DFT results

Rb2Tl2PbO6 (space group C2/m) / DFT (r2SCAN) / B0 67 GPa
Ca13Rh2 (space group P-1) / r2SCAN+rVV10 / V/N 37.5 Å^3/atom
RbPt₄Si₄ (space group I4/m, no. 87) / DFT (r2SCAN) / shear elastic modulus 61 GPa / tensile modulus 159 GPa
UHfN₂ (space group I4₁/amd, no. 141) / DFT (r2SCAN) (remark: the magnetic order is undecided) / highest magnetic moment on any atom 1.32 μB / magnetisation μ0M 0.39 T / abs(P(EF)) 7 % / energetic preference for ferromagnetism over the lowest-lying alternative ordering 1 meV per magnetic atom
Cd₃Te₂S (space group Imm2, no. 44) / hybrid DFT (HSE06) / calculated Eg^dir 1.42 eV / calculated fundamental gap including spin–orbit effects 1.24 eV
B2 W₀.₅Mo₀.₅ (110) (space group Pm-3m, no. 221), sites: 1 / RPA, on RPBE's structures / E_ads^RPA(H₂O) -0.59 eV / E_ads^RPA(NH₃) -0.99 eV / H₂O adsorption energy minus NH₃ adsorption energy in the random phase approximation 0.39 eV
Ta₃Ge₂ (100) (space group P4/mbm, no. 127) / DFT (r2SCAN) / surface energy per unit area 1.91 J m-2
AgIn₂SbTe₂ (space group I-4m2, no. 119), V(Ag)⁰, in the silver-rich limit / r2SCAN+rVV10 / defect formation energy 0.38 eV
beta-SrGe(PO₄)₂ / r2SCAN+rVV10 / calculated bandgap energy 5.31 eV
CoTiO₃ (cobalt titanate) (space group R-3, no. 148) / r2SCAN+U / D_calc 4.97 g/cc / E_hull (compound itself excluded from the hull) -1 meV atom⁻¹ [measured: density = 4.987 g/cm³]
wolframite-type magnesium molybdate, V(O)⁰ / r2SCAN+U / total magnetic moment change ΔM upon vacancy formation 2 μB
Nd₅Ga₃ (space group I4/mcm, no. 140) / DFT (r2SCAN) / V/N 28.3 Å^3/atom
Tm₃S₂ (01-15) (space group R-3m, no. 166) / DFT (r2SCAN) (remark: on (01−15), with the saddle 0.20 eV below the gas) / r2SCAN activation energy for NH₃ dissociation from the gas phase 0.00 eV
Ti₄VSi₃ (211) (space group I4/mcm, no. 140) / DFT (r2SCAN) / WF 3.37 eV
La₁₅Cu₁₆ScO₄₈ (space group R3, no. 146) / r2SCAN+U / E_form -2.25 eV/atom
ZrCuSiAs-type LaZnAsO (space group P4/nmm, no. 129), gap: HSE06, wavelength: 589, thickness: 500 / r2SCAN with independent particles and HSE06's gap / polarization-dependent absorption edge shift 0.59 eV / absorption coefficient at 589 nm 0.03 per μm / theoretical maximum solar cell efficiency for a film 500 nm thick 5.9 % / electronic contribution to the relative permittivity at the independent-particle level 8.66
MgSnP₂ (space group I-42d, no. 122), put: Na, on: Mg, density: 19, kelvin: 700, level: hse06-edges, depth: 0.99 / py-sc-fermi, on r2SCAN's energies with HSE06's band edges (remark: with a chosen level of 0.99 eV) / base-10 logarithm of the hole carrier concentration per cubic centimeter at 700 K 11.8 / EF − EV at 700 K 1.11 eV
ordered Mg₀.₀₆₂₅Zn₀.₉₃₇₅O (space group Cm, no. 8) / B3LYP / V/N 12.2 Å^3/atom
c-boron nitride / r2SCAN+rVV10 / calculated bandgap energy 4.96 eV [measured: band gap = 6.4 eV (zincblende, 300 K)]
Cs₂WO₄ (cesium tungstate) (space group C2/m, no. 12) / r2SCAN+rVV10 / E_form -2.40 eV/atom
Nb4Fe2N (space group Fd-3m) / DFT (r2SCAN) / E_form -0.47 eV/atom
Ta₅W (space group C2/m, no. 12) / r2SCAN+rVV10 / D_calc 17.23 g/cc / E_hull (compound itself excluded from the hull) 9 meV atom⁻¹ / cohesive energy (E_coh) 8.38 eV/atom / density of states at the Fermi energy 1.02 per eV per atom
Ba₂MgO₃ (space group Immm, no. 71) / DFT (r2SCAN) / E_form -2.65 eV/atom
TiNbB₃ (010) (space group Cmcm, no. 63) / DFT (r2SCAN) (remark: on (010), with the saddle 0.73 eV below the gas) / r2SCAN activation energy for NH₃ dissociation from the gas phase 0.00 eV